a free-standing (111) film of 2 cation layers cut from non-polar orthorhombic (Pbcn) ZrO2, indexed on a 5.0 × 5.6 × 5.2 Å cell, bare / r2SCAN+rVV10 (remark: this method missed its lab check; the Pbcn crystal isn't quite a minimum; it may have no barrier to the lower form; only metastable) / (d_1,2 − d_bulk)/d_bulk for cation planes numbered from the surface (mean over both sides of the slab) 0.4 %